Computed values

RhCo7 (I4/mmm, #139) by DFT-PBEsol (remark: doubtful: it relaxed to a cell whose proportions differ from the given one's by over 8%) -> volume 11.1 Å³/atom
Pb5S2SeTe2 (I4mm, #107), +3% biaxial strain in the (110) plane, other dimensions held by r2SCANh -> computed smallest direct gap 1.385 eV
Al4GaInN2P4 (Cm, #8) by DD-RSH-CAM -> computed band gap 1.57 eV
Pb2SrTe3 (P-3m1, #164) by DFT (r2SCAN) -> hole mass (harmonic mean over directions) 0.267 m_e, shear modulus (Hill average) 23.58 GPa, Young's modulus (Hill average) 59.01 GPa, elastic constant C11 68.77 GPa, elastic constant C12 18.88 GPa
Ca2Zn2GeSn (P-6m2, #187) by LDA+U -> volume 21.3 Å³/atom
Mo2ZnMgN4 (P-3m1, #164), -2.4% uniaxial strain along [0001] by PET-OMat-S (machine-learned potential) -> volume 9.9 Å³/atom
monoclinic InSe (C2/m, #12) by r2SCAN+D3(BJ) -> volume 26.8 Å³/atom
Sb2RuFeO6 (Cm, #8) by MACE-MPA-0 (machine-learned potential) (remark: doubtful: it relaxed to a cell whose proportions differ from the given one's by over 8%) -> shear modulus (Hill average) 32.12 GPa, Young's modulus (Hill average) 83.81 GPa, Poisson's ratio (Hill average) 0.305, longitudinal speed of sound in a polycrystal 4.496 km/s, transverse speed of sound in a polycrystal 2.382 km/s, elastic Debye temperature 324.6 K
AlCo4Hf3 (R-3m, #166), on the lattice of Hf3Ru4Al by DFT-PBEsol -> elastic constant C33 208.8 GPa, elastic constant C44 64.13 GPa, largest spin moment on one atom 1.005 μB, Poisson's ratio (Hill average) 0.264, longitudinal speed of sound in a polycrystal 4.406 km/s, transverse speed of sound in a polycrystal 2.497 km/s
Ni2Te (Cmcm, #63) by hybrid DFT (HSE06) -> density of states within about 0.2 eV of the Fermi level 0.547 states/eV per atom
Ir2ScHf (P42/mmc, #131) by DFT (LDA) (remark: doubtful: it includes the strain energy of another functional's geometry) -> energy of formation -0.99 eV/atom
POI3 (Pmn21, #31) by DD-RSH-CAM (remark: doubtful: the differences between the cells may be largely numerical noise or rounding) -> computed smallest direct gap 4.516 eV
Ni12Fe3Mn (P4/mmm, #123) by DFT (r2SCAN) -> bulk modulus 207 GPa
Pt4ZrS7Se3 (P3m1, #156), +1.6% biaxial strain in the (0001) plane by rev-vdW-DF2 -> volume 19.8 Å³/atom
Al4InPAs4 (Imm2, #44) by DFT-PBEsol -> volume 23.4 Å³/atom
BaSnF6 (Fm-3m), +1.6% biaxial strain in the (111) plane by DFT (r2SCAN) -> volume 23.7 Å³/atom